Computed values

According to HSE06, YZrIr2Al (I-4m2) has a near-Fermi-level density of states (DOS, window half-width ≈ 0.2 eV) of 0.587 states/eV per atom.
According to rev-vdW-DF2, Co4 Cu1 Y5 (P4/mmm) (in the Sc5Co4Cu lattice) (remark: doubtful) has a near-Fermi-level density of states (DOS, window half-width ≈ 0.2 eV) of 0.575 states/eV per atom.
At the PBEsol level, C1 Si2 Ta2 Y1 (P4/mmm) (in the YMo2Si2C lattice) shows a near-Fermi-level density of states (DOS, window half-width ≈ 0.2 eV) of 0.398 states/eV per atom, an intraband plasma frequency ω_p (isotropic average) of 3.573 eV, a Drude ħω_p (ab-plane component) of 3.861 eV, a ħω_p,c of 2.911 eV, a bulk resistivity × MFP, directional mean of 18.63 10⁻¹⁶ Ω m² and a bulk resistivity × MFP, basal plane of 15.66 10⁻¹⁶ Ω m².
According to HSE06, Pd1 Y1 (Cmcm) (under uniaxial strain of -2.4% in the [010] direction) has a near-Fermi-level density of states (DOS, window half-width ≈ 0.2 eV) of 0.536 states/eV per atom, a mean Fermi speed of 5.565 10⁵ m/s, an E_strain of 3.243 meV/atom and a uniaxial tensile stress (negative in compression) of -1.991 GPa.
According to LAK, Ba1 In2 Mg2 Sc1 (P-3m1) has a near-Fermi-level density of states (DOS, window half-width ≈ 0.2 eV) of 0.587 states/eV per atom.
According to LDA, Ga2 Sn1 Zn2 (P-3m1) (in the Au2Ga2Sn lattice) has a near-Fermi-level density of states (DOS, window half-width ≈ 0.2 eV) of 0.389 states/eV per atom.
According to LDA, Pb1 Rh2 Sn3 (Fmm2) (at p = 6 GPa) has a near-Fermi-level density of states (DOS, window half-width ≈ 0.2 eV) of 0.405 states/eV per atom.
According to r²SCAN, BaCu2GaGe (I-4m2) has a near-Fermi-level density of states (DOS, window half-width ≈ 0.2 eV) of 0.484 states/eV per atom, an intraband plasma frequency ω_p (isotropic average) of 5.137 eV, a Drude ħω_p (ab-plane component) of 5.850 eV, a ħω_p,c of 3.274 eV, a bulk resistivity × MFP, directional mean of 13.34 10⁻¹⁶ Ω m² and a bulk resistivity × MFP, basal plane of 10.42 10⁻¹⁶ Ω m².
According to r²SCAN, Cu1 Rh3 (P4/mmm) (in the Ag3Cu lattice) has a near-Fermi-level density of states (DOS, window half-width ≈ 0.2 eV) of 1.244 states/eV per atom.
At the PBEsol level, Co1 F6 Y1 (R-3) (in the InCoF6 lattice) shows a near-Fermi-level density of states (DOS, window half-width ≈ 0.2 eV) of 0.835 states/eV per atom, a spin polarization around the Fermi energy of -100 % and a maximum local spin moment of 3.092 Bohr magnetons.
According to HSEsol, NiPtBi2 (P-3m1) has a near-Fermi-level density of states (DOS, window half-width ≈ 0.2 eV) of 0.458 states/eV per atom and a mean Fermi speed of 8.619 10⁵ m/s.
At the LDA level, Al2 C1 Te1 (P-4m2) shows a near-Fermi-level density of states (DOS, window half-width ≈ 0.2 eV) of 0.193 states/eV per atom and a mean Fermi speed of 4.479 10⁵ m/s.
At the LDA level, Au1 Sc3 Si2 Y3 (P-62m) shows a near-Fermi-level density of states (DOS, window half-width ≈ 0.2 eV) of 1.671 states/eV per atom.
At the PBEsol level, CsCl-type MnRh shows a near-Fermi-level density of states (DOS, window half-width ≈ 0.2 eV) of 0.763 states/eV per atom, a mean Fermi speed of 4.139 10⁵ m/s, a spin polarization around the Fermi energy of 76.71 % and a maximum local spin moment of 3.428 Bohr magnetons. As measured, MnRh (tetragonal CuAu (L1_0) type, P4/mmm) has an ordered moment of 2.3 μB (for Mn, 77 K, neutron diffraction).
At the GAM level, Rh2 Ti1 (Cmmm) shows a near-Fermi-level density of states (DOS, window half-width ≈ 0.2 eV) of 0.761 states/eV per atom.
At the WC level, Ca1 Pd2 Zr2 (I4/mmm) shows a near-Fermi-level density of states (DOS, window half-width ≈ 0.2 eV) of 0.605 states/eV per atom.